- α-cristobalite SiO2(101) with 4.9 single silanols per nm², band of the bend of OH bonded to B (mixed with the symmetric B-O stretch of OH bonded to B; the 3rd highest in wavenumber of 3 such; one mode per cell) at the reacting site before the step B-O-H* + Hf(NMe2)4 → B-O-Hf(NMe2)3* + HNMe2 (earlier: BCl3 binds at O-H and loses Cl as HCl, then H2O replaces the grafted group's Cl with OH, releasing HCl (twice)), 1.6 nm² cell: rev-vdW-DF2 (remark: such values missed their lab check in r2SCAN+rVV10) harmonic wavenumber 967 cm^-1
- 2×1 reconstruction of clean Si0.5Ge0.5(001), band of the symmetric C-H stretch of CH3 bonded to Si (one mode per cell) at the reacting site after the step SiH3CH3(g) → SiH2CH3* + H* (at the two atoms of one dimer (bare Si and bare Si)), 2.5 nm² supercell: r2SCAN+rVV10 (remark: the product may have lower forms) harmonic wavenumber 3017 cm^-1, Morse-estimated fundamental ν_01 2890 cm^-1, harmonic wavenumber after deuteration (H → D) 2166 cm^-1
- GaN (gallium nitride), Zn–F complex (Zn_Ga–F_i), charge -1, Cs symmetry, local vibrational mode: the 6th highest of 6, mainly a stretch of Zn-F, in a phonon gap: DFT-r2SCAN (remark: its lab check passed, but had no case like this) harmonic wavenumber 406 cm^-1
- 2H-WS2 (space group P63/mmc), C on S's site next to Mo on W's site, 2H polytype, at the measured lattice, charge 0, Cs symmetry, local vibrational mode: the 3rd highest of 5, mainly a stretch of Mo-C: DFT-r2SCAN harmonic wavenumber 628 cm^-1, vibrational frequency in the harmonic approximation with the defect's C labelled as ¹³C rather than ¹²C 606 cm^-1